DFT results

MgCsSbCl₆ in P312, #149 by PET-OMat-S (machine-learned potential) → lowest optical phonon at the zone centre (negative if imaginary) 36.56 cm⁻¹
FeB₂O₄ in C2/c, #15 by PET-OMat-S (machine-learned potential) (remark: not the ground state; without LO-TO splitting) → highest zone-center phonon 1097 cm⁻¹
ordered Li₂S₀.₅Se₀.₅ in P4/mmm, #123 by DFT-LDA → volume 15.7 Å³ per atom
Ru₆Ge₂Si in P6̄, #174 by MACE-MPA-0 (machine-learned potential) → shear modulus (Hill average) 70.90 GPa, Young's modulus (Hill average) 192.2 GPa, elastic constant C11 279.6 GPa, elastic constant C12 175.1 GPa, elastic constant C13 190.2 GPa, elastic constant C33 330.2 GPa
Al₂Ru₃Si in Cmmm, #65 by SevenNet-l3i5 (machine-learned potential) → bulk modulus 226 GPa
NiPtZr₂Ge₂ in R3m, #160 by DFT (PBEsol) → hole mass (harmonic mean over directions) 0.697 m_e, shear modulus (Hill average) 72.07 GPa, Young's modulus (Hill average) 187.0 GPa, elastic constant C11 249.4 GPa, elastic constant C12 108.9 GPa
AgSrGe₃ in I4mm, #107 by HSE06 hybrid DFT → formation energy -0.25 eV per atom
Ir₃RuSc₄ in Im3̄m, #229 by PET-OMAD-S (machine-learned potential) → volume 16.1 Å³ per atom